{"formula": "Mn-Ni-Sn compound MnNi₁₂Sn₃", "sg": "P4/mmm, tetragonal", "xc": "r2SCAN", "stiffness matrix element C11 [GPa]": 261, "stiffness matrix element C12 [GPa]": 146, "stiffness matrix element C13 [GPa]": 146, "stiffness matrix element C33 [GPa]": 259, "stiffness matrix element C44 [GPa]": 113, "stiffness matrix element C66 [GPa]": 111}
{"formula": "barium telluride (BaTe₃)", "sg": "P4̄2₁m, tetragonal", "xc": "r²SCAN+rVV10", "incompressibility [GPa]": 29}
{"formula": "La-Ag compound La₄Ag", "sg": "I4/m, tetragonal", "xc": "r2SCAN", "net magnetization [Bohr magnetons per atom]": 0.00}
{"formula": "sodium nickel vanadium fluoride (Na₂NiVF₇)", "sg": "Imma, orthorhombic", "xc": "r²SCAN+U", "Ni 3d electron count per atom (filled states)": 8.1, "centre of gravity of the occupied Ni 3d states with respect to the top of the valence band [eV]": -2.99, "V 3d electron count per atom (filled states)": 2.9, "centre of gravity of the occupied V 3d states with respect to the top of the valence band [eV]": -2.36, "F 2p electron count per atom (filled states)": 5.7, "centre of gravity of the occupied F 2p states with respect to the top of the valence band [eV]": -4.74}
{"formula": "Ba2HoCu3O7", "sg": "Pmmm", "xc": "r2SCAN", "plasma frequency [eV]": 2.17, "root mean square (RMS) electron velocity on the Fermi surface [×10⁵ m/s]": 3.52, "ρλ [×10⁻¹⁶ Ω m²]": 38.9, "minimum plasma frequency [eV]": 0.64, "plasma frequency along the direction where it is highest [eV]": 3.24, "ρλ along the most favorable axis [×10⁻¹⁶ Ω m²]": 18.9}
{"formula": "AlAsGaP", "sg": "R3m, rhombohedral", "xc": "r2SCAN", "electron DOS mass m_de [m0]": 0.70, "300 K effective density of conduction-band states N_C [cm^-3]": 1.5e+19, "energy of the next conduction band above the lowest one [eV]": 0.14, "m_h* [m0]": 0.46, "valence band DOS mass [m0]": 1.3, "effective density of states at the valence band edge at 300 K [cm^-3]": 3.7e+19}
{"formula": "C₈H₁₆Cl₂O₄Pu", "sg": "P1̄, triclinic", "xc": "r²SCAN+rVV10", "enthalpy of formation [eV per atom]": -0.60}
{"formula": "Zr-In-Al compound ZrInAl₂", "sg": "P4/mmm, tetragonal", "xc": "r2SCAN", "plasma frequency [eV]": 6.41, "root mean square (RMS) electron velocity on the Fermi surface [×10⁵ m/s]": 8.01, "ρλ [×10⁻¹⁶ Ω m²]": 10.3, "minimum plasma frequency [eV]": 6.33, "plasma frequency along the direction where it is highest [eV]": 6.58, "ρλ along the most favorable axis [×10⁻¹⁶ Ω m²]": 10.2}
{"formula": "Co-Pt-Ga compound CoPt₁₂Ga₃", "sg": "P4/mmm, tetragonal", "xc": "r2SCAN", "worst-axis ρ_0λ [×10⁻¹⁶ Ω m²]": 15.3, "transport spin polarisation [%]": 5}
{"formula": "silver bismuth indium selenide (Ag₃Bi₃InSe₈)", "sg": "R3̄m, rhombohedral", "xc": "r²SCAN+rVV10", "V_zz(Bi) [×10²¹ V/m²]": 5.37, "asymmetry parameter η of the Bi EFG tensor": 0.64, "absolute value of eQV_zz/h at the bismuth nucleus [MHz]": 54.8, "position of the highest-frequency peak in the bismuth NQR spectrum [MHz]": 8.82, "V_zz(In) [×10²¹ V/m²]": -0.72, "asymmetry parameter η of the In EFG tensor": 0.00}
{"formula": "Hf-Zr-Mo compound HfZr₃Mo₈", "sg": "R3m, rhombohedral", "xc": "r2SCAN", "V_zz(Hf) [×10²¹ V/m²]": -0.11, "asymmetry parameter η of the Hf EFG tensor": 0.00, "absolute value of eQV_zz/h at the hafnium nucleus [MHz]": 9.11, "position of the highest-frequency peak in the hafnium NQR spectrum [MHz]": 1.95}
{"formula": "CsRb2As", "sg": "P63/mmc", "xc": "r²SCAN+rVV10 shifted to the HSE06 gap", "refractive index n (λ → ∞)": 2.68, "electronic dielectric constant": 7.19, "n(589 nm)": 2.56, "long-wavelength birefringence": 0.276, "birefringence Δn at 589 nm": 0.622, "optical absorption edge at 1 μm⁻¹ (direct transitions only) [eV]": 0.54}
{"formula": "Sc-Ta-Ru compound ScTa₃Ru₄", "sg": "Pmmm, orthorhombic", "xc": "r2SCAN", "imaginary part of the interband dielectric function at 0.5 eV": 66, "imaginary part of the interband dielectric function at 0.75 eV": 33, "imaginary part of the interband dielectric function at 1 eV": 25, "imaginary part of the interband dielectric function at 1.25 eV": 19, "imaginary part of the interband dielectric function at 1.5 eV": 17, "imaginary part of the interband dielectric function at 2 eV": 20}
{"formula": "Cs3B3O4(OH)4·2H2O", "sg": "Cmc21", "xc": "r²SCAN shifted to the HSE06 gap", "refractive index n_a at 589 nm": 1.60, "real part of the refractive index for E ∥ b at 589 nm": 1.60, "refractive index at 589 nm for light polarized along c": 1.57}
{"formula": "Sc-Mg-Zn compound Sc₄MgZn", "sg": "P4/mmm, tetragonal", "xc": "r2SCAN", "average Bader volume of Sc [Å³]": 18.3, "average Bader volume of Mg [Å³]": 28.3, "average Bader volume of Zn [Å³]": 26.9}
{"formula": "At₄CaLi₂", "sg": "C2/m, monoclinic", "xc": "r²SCAN+rVV10", "atomic volume [Å³/atom]": 35.7}
{"formula": "C₁₈H₄F₄N₄S₄", "sg": "P1̄, triclinic", "xc": "r²SCAN+rVV10", "computed E_g [eV]": 1.24}
{"formula": "sodium thallium strontium iodide (Na₃Tl₃SrI₈)", "sg": "R3̄m, rhombohedral", "xc": "r²SCAN+rVV10", "enthalpy of formation [eV per atom]": -1.25}
{"formula": "C17H17N3O2S", "sg": "P21", "xc": "r²SCAN+rVV10", "C 2p electron count per atom (filled states)": 2.9, "centre of gravity of the occupied C 2p states with respect to the top of the valence band [eV]": -4.26, "H 1s electron count per atom (filled states)": 0.7, "centre of gravity of the occupied H 1s states with respect to the top of the valence band [eV]": -5.16, "O 2p electron count per atom (filled states)": 4.8, "centre of gravity of the occupied O 2p states with respect to the top of the valence band [eV]": -3.16}
{"formula": "As8Se9", "sg": "R-3m", "xc": "r²SCAN+rVV10", "average Bader volume of As [Å³]": 19.2, "average Bader volume of Se [Å³]": 26.4}
{"formula": "titanium tin antimonide (Ti₆SnSb)", "sg": "Pm3̄, cubic", "xc": "r2SCAN", "Ti–Ti nearest-neighbor distance [angstrom]": 2.61, "minimum Ti–Sn interatomic distance [angstrom]": 2.93, "minimum Ti–Sb interatomic distance [angstrom]": 2.94}
{"formula": "Sr-Pd-Ga compound SrPdGa₂", "sg": "R3̄m, rhombohedral", "xc": "r2SCAN", "imaginary part of the interband dielectric function at 3 eV": 5.8, "imaginary part of the interband dielectric function at 5 eV": 5.3}
{"formula": "La-Rh-Bi compound LaRhBi", "sg": "P6̄2m, hexagonal", "xc": "r2SCAN", "imaginary part of the interband dielectric function at 0.5 eV": 52, "imaginary part of the interband dielectric function at 0.75 eV": 21, "imaginary part of the interband dielectric function at 1 eV": 12, "imaginary part of the interband dielectric function at 1.25 eV": 22, "imaginary part of the interband dielectric function at 1.5 eV": 22, "imaginary part of the interband dielectric function at 2 eV": 20}
{"formula": "Sc-Mo-Mn compound ScMoMn", "sg": "Imma, orthorhombic", "xc": "r2SCAN", "largest sphere-integrated spin magnetic moment [μ_B]": 2.85, "energy of the lowest competing magnetic order relative to the lowest altermagnetic order [meV per magnetic atom]": -106}